Simulation summary

| Formula | Theory | Shortest film–substrate distance [angstrom] | Interface dipole potential [eV] |
|---|---|---|---|
| Im-3m Ta(110) on P-3m1 La2O2S(0001), fit 2 | r2SCAN+rVV10 | 2.00 | 2.78 |
| cubic Al(111) on rhombohedral RbDyO₂(101̄4), lattice match 3 | r2SCAN+rVV10 | 1.84 | 3.38 |